First-principles data

When ThCr2Si2-type BaPd<sub>2</sub>As<sub>2</sub> (space group I4/mmm) is calculated with r2SCAN, the mean Bader charge (Ba) is 1.30 e, the mean Bader charge (Pd) is -0.27 e and the mean Bader charge (As) is -0.38 e.